First-principles data

formula, space group, method, result, measured
Ra₂MnCl₆, R3̄, r²SCAN+U, ρ 4.75 g/cm³; energy above the convex hull of competing phases 24 meV per atom, -
K₂NaMoF₆, Fm3̄m, DFT-PBE, ρ 3.19 g/cm³; energy above the convex hull of competing phases 6 meV per atom; atomization energy per atom 4.24 eV/atom, "density 3.2 g/cm³ (elpasolite, powder)"
Cs₂PdSe₄, Cmcm, r²SCAN+rVV10, ρ 5.19 g/cm³; atomization energy per atom 3.24 eV/atom, -
FeVO4, C2221, r²SCAN+U, ρ 2.25 g/cm³; energy above the convex hull of competing phases 56 meV per atom, FeVO4 (P-1): density 3.68 g/cm³